DFT results

| Compound | Symmetry | System | Theory | Volume [Å³/atom] |
|---|---|---|---|---|
| monoclinic Cu4In3AlO8 | C2/m, #12 | +1.5% isotropic strain within the (001) plane | PBEsol | 12.9 |